DFT results

When a Si vacancy near the interface of SiO2 on the (0001) and (000-1) faces of 4H-SiC (0.7 Å into the 4H-SiC from interface 1, the Si face, (0001), of 4H-SiC against SiO2, at a site bonded to 3 C + 1 O) is calculated with HSE (remark: one site in one model; the defect moves or rebonds away from this site), the M_tot (spin) for charge state 0 is 0.00 μB and the closest C–C distance across the vacancy at charge 0 is 1.59 Å.